Simulation summary

* Br5 Cl1 Ti3 (Cm): r²SCAN+D3(BJ) alloy formation enthalpy from the R3m parent compounds TiCl2 and TiBr2 4.321 meV/atom